Computed values

| crystal | symmetry | system | theory | remark | result |
|---|---|---|---|---|---|
| zinc-blende SiGe | F-43m | P on Ge's site next to P on Si's site, an ordered alloy, charge +1, spin 1/2, about C3v symmetry | r2SCAN on HSE06 geometries | - | net spin magnetization summed over all Ge sites 0.19 electrons; net spin magnetization summed over all P sites 0.59 electrons; net spin magnetization summed over all Si sites 0.22 electrons |
| water-solvated [Zr(C4H5NO4)(OH)2(H2O)2] complex | - | distorted pentagonal bipyramidal, singlet, ligand bound by 1 amine N and 2 carboxyl O; ligand, in any protonation state: L-aspartate | ωB97M-V/SMD//B3LYP-D4 with no outer waters | - | highest occupied MO energy -10.162 eV; LUMO energy (may be a diffuse state) 0.605 eV; implicit solvation energy -247.8 kJ mol⁻¹; magnitude of the dipole moment 17.86 D |
| Si(110) surface with each topmost Si atom bonded to one H atom | - | etch step (*Si)(*SiH)2Si• + NF3(g) → (*Si)(*SiH)2SiF + NF2(g) (the dangling bond taking F from NF3), 1.25 nm² surface cell | r2SCAN+rVV10 | not checked against measurements | reactant adsorption energy (negative if bound) -0.14 eV; ΣE(isolated products) − ΣE(isolated reactants) -3.24 eV; adsorbed product complex energy with respect to the isolated reactants -3.38 eV; E_des of the gaseous product 0.14 eV |
| bare bixbyite In2O3(111) | - | recoil ejection of O from the surface, T = 0 K, cell area A = 1.78 nm², E_recoil = 7.58 eV, outward and ⊥ surface, O bound to 4 substrate In atoms, height −1.36 Å relative to the topmost atom, single trajectory | r2SCAN molecular dynamics | - | potential energy gained by the system at time 5.68 fs 0.37 eV; potential energy gained by the system at time 11.63 fs 1.42 eV; potential energy gained by the system at time 17.13 fs 2.79 eV; potential energy gained by the system at time 25.12 fs 4.51 eV; potential energy gained by the system at time 35.67 fs 5.48 eV; potential energy gained by the system at time 48.65 fs 5.96 eV |
| single antimony adatom on a bare RuAl(110) surface | - | unreacted adsorbed state | r2SCAN+rVV10 | this method missed its lab check; the program warned about an electronic state; the slab's magnetism may be an artefact | atomic binding energy to the surface, referenced to the atom in vacuum (positive if bound) 4.35 eV |
| antipolar orthorhombic (Pbca) HfO2 with Sr on 3.12% of the cation sites, compensating vacancies on 1.56% of the O sites and uncompensated vacancies on 3.12% of the O sites | - | stress-free, one quasi-random Hf31SrO61 cell | r2SCAN+rVV10 | - | average Bader charge of Sr 1.57 e; average Bader charge of Hf 2.64 e; average Bader charge of O -1.37 e |
| elementary step CH3OH* → CH3O* + H* on CO-covered Ir(211) with 9.1 preadsorbed CO per nm² | - | surface cell area 1.09 nm² | r2SCAN+rVV10//rev-vdW-DF2 | the same calculation in rev-vdW-DF2 missed its lab check on clean surfaces' barriers | energy barrier for the surface reaction from the adsorbed initial state 0.86 eV; reverse E_a relative to isolated adsorbed products 0.48 eV; ΔE_a,app (covered − clean), with gas-phase reference states 0.48 eV |
| Si-Si bond rupture of SiH2-Si under attack by water (with help from NH3) in aqueous solution, on an edge of a ten-atom cage of silicon with H caps, as on a (100) face (cluster model) | - | direct reaction in 1 M etchant without forming an adduct, 3 extra explicit solvent waters | r2SCAN-D4/SMD//B3LYP-D4 | this method missed its lab check | free energy of the pre-reaction complex with respect to the isolated reactants at 25 °C 28.3 kJ mol⁻¹; ΔG‡ relative to separated reactants at 25 °C (TS1: Si–O forming, Si–Si breaking, H transfer) 68.1 kJ mol⁻¹; relative free energy of the post-cleavage intermediate carrying a new group on its center (25 °C, sum of isolated reactants set to zero) 53.2 kJ mol⁻¹; G_rel of the 2nd TS (H transfer, 25 °C, reference: reactants at infinite separation) 51.4 kJ mol⁻¹; relative Gibbs energy of the post-reaction complex (25 °C, separated reactants as zero) -25.7 kJ mol⁻¹ |
| (10-10) face of beta-Si3N4 carrying 4.5 NH2 and 4.5 NH groups per square nanometer | - | etch step (*N)3Si(NH2) + HCl(g) → (*N)3SiCl + NH3(g) (HCl replacing NH2), 1.32 nm² surface cell | HSE06-D3(BJ)//r2SCAN+rVV10 | r2SCAN+rVV10 missed its lab check on barriers; a higher saddle may lie on the way; a lower path may exist; a proton is already shared or passed in the adsorbed state; the saddle covers only a later part of the step | E_act (adsorbed reactants → TS) 1.43 eV |
| AlN (aluminum nitride) | - | substitutional Mg impurity at the Al site paired with a substitutional S impurity at the N site, charge +1, spin 1/2, about Cs symmetry, nucleus: N with 3 Al at 1.90 to 1.96 Å and 1 Mg at 2.12 Å, with the most spin | HSE06 | - | ¹⁴N principal hyperfine coupling constant (smallest in magnitude) -14.9 MHz; nitrogen-14 hyperfine interaction tensor eigenvalue with the middle absolute value -15.0 MHz; largest-magnitude principal component of the nitrogen-14 hyperfine interaction 84.1 MHz; core polarisation term of the ¹⁴N isotropic HFCC -32.9 MHz |
| GaAlSb2 | P-4m2 | Fe on Ga's site, an ordered alloy | r2SCAN+rVV10 with HSE06 band edges | this method missed its lab check | q_max (stable charge states) 0.00 e; q_min (lowest stable charge state) -1 e |
| Zr in place of one Co atom 4.0 Å below the ferromagnetic Co(0001) surface | - | - | BEEF-vdW on rescaled rev-vdW-DF2 geometries | the same calculation in rev-vdW-DF2 missed its lab check on pure metals | formation energy of substitutional Zr on the Co site, referenced to solid Zr and ferromagnetic solid Co 0.34 eV |
| amorphous ternary oxide containing indium and gallium in a mole ratio of 1 to 5 | - | O atom (bonded to 1 In and 2 Ga; 2.66 Å from the defect) at an O vacancy holding one H (charge +1; as H on metal; the missing O was bonded to 3 Ga; nearest metals Ga at 1.9 Å, Ga at 2.2 Å, Ga at 2.5 Å, Ga at 3.4 Å and Ga at 3.4 Å) | r2SCAN | not checked against measurements; a learned potential made the glass; includes a lasting rearrangement of the glass; without the cell's charged background, about 0.2 eV higher per unit of positive charge; with the core hole its sign may differ | initial-state O 1s core-level binding energy shift relative to the O average in the defect-free film 0.34 eV; O 1s binding energy shift in the initial-state approximation, relative to the same atom without the defect 0.06 eV |
| m-zirconia | - | substitutional Cl impurity at the O site paired with an interstitial H atom, charge +1, spin 1/2, on the O site with 3 Zr at a mean 2.09 Å, about C1 symmetry, nucleus: H with 1 O at 0.97 Å and 1 Zr at 2.39 Å, part of the defect, 2.7 Å from the atom with the most spin | PBEsol on HSE06 geometries | this charge is never the stable one | ¹H isotropic hyperfine coupling constant 1.41 MHz; ¹H anisotropic hyperfine constant b (A∥ = a + 2b) 2.52 MHz; integrated spin magnetization in the atom's Voronoi volume 0.036 electrons |
| ZnO (space group P6_3mc) doped with 5.9×10²⁰ cm⁻³ of Tl replacing 1.39% of the Zn atoms | - | periodically repeated neutral dopants, lattice constants fixed at the undoped r2SCAN values, no SOC | TASK on r2SCAN geometries | not checked against measurements; its carriers are neither clearly free nor bound | magnetic moment per dopant atom 0.98 μB; Tl local moment 0.27 μB; spin moment on the atoms adjacent to Tl 0.46 μB |
| gaseous TaOCl | - | name: chlorooxotantalum | binary-encounter-Bethe (BEB) theory on G0W0 levels//ωB97X-D3(BJ) | not checked against measurements; a ground state's spin is unsure; spin-contaminated; lacks the spin-orbit correction | total ionisation cross section σ_ion for 10 eV electrons 0.455 Å²; total ionisation cross section σ_ion for 12 eV electrons 0.926 Å²; total ionisation cross section σ_ion for 15 eV electrons 2.31 Å²; total ionisation cross section σ_ion for 20 eV electrons 4.69 Å²; total ionisation cross section σ_ion for 30 eV electrons 7.55 Å²; total ionisation cross section σ_ion for 50 eV electrons 9.68 Å² |
| amorphous 1:3:6 indium-gallium-zinc oxide | - | O atom (bonded to 2 Ga and 1 Zn; 3.13 Å from the defect) at an O vacancy holding one H (charge -1; as H on metal; the missing O was bonded to 2 Ga and 2 Zn; nearest metals Zn at 1.8 Å, Zn at 2.2 Å, Ga at 2.7 Å, Ga at 3.1 Å and Ga at 3.4 Å) | HSE06 on r2SCAN geometries | such values missed their lab check; a learned potential made the glass; it may ionize in a larger cell; metals trap two of the electrons, and in HSE06 such forms are almost never as stable as charge +1 | electric quadrupole coupling constant C_Q of the O-17 nucleus 5.14 MHz |
| Ge(100)-(2×1):H (one H on each dimer atom) with 0.8 H per nm² replaced by Cl | - | 1.28 nm² surface cell | RPBE//r2SCAN+rVV10 | r2SCAN+rVV10 missed its lab check on level shifts | shift of the vacuum level from the unmodified surface, relative to the potential deep in the slab 0.29 eV |
| bare Al(111) surface | - | surface Al atom (bonded to 11 Al, and to Zn of the adsorbate; 2.3 Å below the adsorbate-free surface's top heavy atom; one of 2 alike) beside the adsorbed product of the step ZnEt* → Zn* + Et* (earlier: ZnEt2 dissociates at its bond to Et), at a coverage of 0.91/nm² | r2SCAN on r2SCAN+rVV10 geometries | the product may have lower forms | initial-state Bader charge of Al (no core hole) 0.10 e; Q_Bader of Al (final state, incl. core-hole charge) -1.56 e |
| CuAl2 (copper dialuminide) | I4/mcm, No. 140 | isolated 0.8 nm thick (100) slab, 8-layer slab, Al-terminated on both sides, outermost Al–Al interlayer spacing 1.09 Å before relaxation, ordered Cl adlayer on the top surface at 3.5 atoms/nm², transport along [010] at 300 K | r2SCAN | not checked against measurements | Sharvin conductance per width G_Sh/W at a Fermi-level offset of -0.2 eV 6.86 G₀/nm; Sharvin conductance per width G_Sh/W at a Fermi-level offset of -0.1 eV 7.24 G₀/nm; Sharvin conductance per width G_Sh/W at a Fermi-level offset of +0.1 eV 7.78 G₀/nm; Sharvin conductance per width G_Sh/W at a Fermi-level offset of +0.2 eV 7.43 G₀/nm |
| α-cristobalite SiO2(101) with 4.9 single silanols per nm² | - | band of the bend of OH bonded to Si (mixed with the Si-O stretch of OH bonded to Si; motion of the slab's own bonds; the lower in wavenumber of 2 such; one mode per cell) at the reacting site before the step O-SiMe3* + HfCl4 → O-HfCl3* + SiMe3Cl (earlier: SiMe3(NMe2) binds at O-H and loses NMe2 as HNMe2), 1.6 nm² cell | PBEsol | such values missed their lab check in r2SCAN+rVV10 | wave number (harmonic) 874 cm^-1 |
| cubic Y2O3 | Ia-3 | vacancy of O next to a vacancy of Y, charge -2, spin 1/2, on the Y site with 6 O at a mean 2.28 Å, about C1 symmetry, nucleus: Y with 5 O at 2.22 to 2.30 Å, 4.2 Å from the atom with the most spin | HSE06 | hardly checked against measurements for such a metal; the orbital term is left out, and may be large; the isotropic part lacks core polarization | ⁸⁹Y HFC principal value (smallest in magnitude) -78.1 MHz; intermediate-magnitude principal component of A(⁸⁹Y) -79.4 MHz; ⁸⁹Y hyperfine A-tensor eigenvalue of largest magnitude -99.4 MHz |
| reaction Ti(N(CH3)2)3(Cp)* → Ti(cyclo[CCHCHCHCH])(N(CH3)2)3* + H* on Si-terminated C54-TiSi2(111) precovered with 4.4 I per nm² | - | surface cell area 1.82 nm² | r2SCAN+rVV10//rev-vdW-DF2 | the same calculation in rev-vdW-DF2 missed its lab check on clean surfaces' barriers; the layer rearranges into a higher form than its reference, and a lower one may exist; the clean surface was searched harder than the layer; it binds differently on the clean surface | ΔE_a,app (covered − clean), with gas-phase reference states 0.78 eV |
| the gas-phase dissociative electron attachment e⁻ + VEt3(OH) → VEt3⁻ (rearranged) + OH | - | - | r2SCAN-D4//ωB97X-D3(BJ) | not checked against measurements | thermochemical reaction threshold ΔE(0 K) 3.76 eV |
| a Ga dangling bond (backed by three N) near the interface of SiO2 on the polar faces of GaN | - | 0.7 Å into the GaN from interface 1, the Ga face, (0001), of GaN against SiO2, total charge 0, reaction: among the atoms of Ga-H + HF, a step that breaks Ga-O and F-H and forms Ga-F and H-H | HSE06 | one path at one site in one model; the H2 is bound to the site; an end point may not be fully relaxed; the path dips below its end; not checked against measurements | E_FS relative to isolated neutral passivated site + HF(g) -0.60 eV |
| amorphous 2:3:1 indium-gallium-zinc oxide | - | In atom (bonded to 6 O at 2.05 to 2.30 Å), non-defective cell, melt-quench realization 4 | r2SCAN with semicore states | such values missed their lab check, which had only other elements; a learned potential made the glass; the sign means little, as η is near 1 | ¹¹⁵In nuclear quadrupole coupling constant (C_Q) -216 MHz |
| reaction Al(CH3)3* → Al(CH3)2* + CH3* on Al/Ni-terminated NiAl(110) precovered with 3.0 (EtCp) per nm² | - | surface cell area 1.64 nm² | harmonic transition-state theory on optB88-vdW//rev-vdW-DF2 | the same calculation in rev-vdW-DF2 missed its lab check on clean surfaces' barriers; the saddle has no imaginary mode on a rigid slab; the layer rearranges into a higher form than its reference, and a lower one may exist; any barrier to entering the layer is left out | log10 of the reactive sticking probability at 300 °C, assuming no blocking by the layer -4.7 |
| V_O+F near the interface of Al2O3 and As-terminated In0.5Ga0.5As(001) | - | 1.8 Å deep in a-Al2O3 from interface 1 (top As-terminated (001) surface of In0.5Ga0.5As) | HSE06 | one site in one model; shallow levels aren't counted | charge state with minimum formation energy at the In0.5Ga0.5As VBM 1 e; equilibrium charge state with E_F at the conduction band edge of In0.5Ga0.5As -1 e |
| regular Si-Si bond with added 2 Cl near the interface of SiO2 on Si(001) (model 2) | - | depth in Si = 1.9 Å, relative to interface 1 | HSE06 | one site in one model; the defect moves or rebonds away from this site; this method missed its lab check | Fermi-contact term A_iso for Si-29, atom of highest spin density, q = -1 -81.1 MHz |
| Co(acac)3 adsorbed on Si-terminated CoSi2(111) precovered with 2.0 acac per nm² | - | 1.49 nm² cell, acac: acetylacetonate | RPBE//rev-vdW-DF2 | the same calculation in rev-vdW-DF2 missed its lab check on clean surfaces | adsorbate binding energy (negative = attractive) 0.56 eV |
| Si2Cl6* → SiCl2SiCl3* + Cl* on Co/Si-terminated CoSi(100) with 1.9 Cp/nm² preadsorbed | - | surface cell area 1.56 nm² | harmonic transition-state theory on RPBE//rev-vdW-DF2 | may be too fast, as any rise to the separated fragments isn't counted | log10 of the reactive sticking probability at 300 °C, assuming no blocking by the layer -7.0 |
| exit-channel complex of the protolysis ZrF4(g) + HBr(g) → ZrBrF3(g) + HF(g) | - | singlet spin state | ωB97X-D3(BJ) | - | Zr-F bond length (bond that breaks during the reaction) 2.45 Å; Mayer bond order of the Zr–F bond broken in the reaction 0.20; H-Br bond length (bond that breaks during the reaction) 2.42 Å; Mayer bond order of the H–Br bond broken in the reaction 0.07; d(Zr–Br) for the bond formed by the reaction 2.55 Å; MBO(Zr–Br) for the bond formed during the reaction 0.86 |